Calculated properties

HSEsol run on ZnVO3 in Cmcm, (010) surface, 15.2 Å film finished: magnetic moment per atom = 0.20 μB per atom
r²SCAN run on beryllium zinc sulfide BeZn4S5 in R3m, (11-20) surface plane, 5.6 Å thick finished: surface energy γ = 0.56 J m-2